First-principles data

FeAl [Pm$\bar{3}$m], (110) slab, 4.0 Å film by DFT-PBEsol -> spin polarization ratio near the Fermi energy -48.56 %, maximum site-projected spin moment 2.067 μB
MgCd$_{3}$ZnTe$_{5}$ [R3m], (11$\bar{2}$0) slab, 9.0 Å film by PBEsol+D3(BJ) -> IP 5.36 eV
BiSbS$_{3}$, point defect Sb$_{S}^{×}$ (next to 1 Bi and 2 Sb) in a sheet, 20-atom cell by PBE+D3 -> computed maximum bandgap in the neighbourhood of the Fermi energy 0.702 eV, computed occupied-unoccupied gap 0.000 eV
TiC [P6$_{3}$/mmc], (0001) slab, 12.9 Å film by rVV10 -> computed band-gap energy 0.00 eV
InAl2Sb3 [P3m1], (11-20) surface, 6.6 Å film by PW91 -> EA 4.64 eV
NbV2B3 [I4/mmm] by DFT-r2SCAN (remark: doubtful: it includes the strain energy of another functional's geometry) -> formation energy -0.47 eV atom⁻¹
Ti$_{2}$CO [R$\bar{3}$m], (10$\bar{1}$0) slab, 5.2 Å film by DFT-PBEsol -> average distance from each atom to its closest neighbor 1.956 angstrom, film thickness (nucleus to nucleus) 4.263 angstrom, minimum interatomic distance 1.915 angstrom
cubic BAs [F-43m], (110) surface, 15.2 Å film by DFT-r2SCAN -> γ$_{surf}$ 1.60 J m-2
MoCrAl [I4mm], (110) surface, 6.5 Å film by DFT-PBE (remark: doubtful) -> electronic density of states near the Fermi level (within about 0.2 eV) 0.808 states/eV per atom
wolframite-type ScTaO4 [P2/c] by HSE03 -> computed lowest direct bandgap 5.544 eV
NbAl12 [Im-3] by PET-OMAD-S (machine-learned potential) (remark: without LO-TO splitting) -> highest optical phonon frequency at Γ 336 1/cm
Li$_{4}$Ag$_{2}$PbBi [R3m], (11$\bar{2}$0) slab, 11.8 Å film by PBE+D3(BJ) (remark: doubtful: it includes the strain energy of another functional's geometry) -> γ$_{surf}$ 0.91 J m-2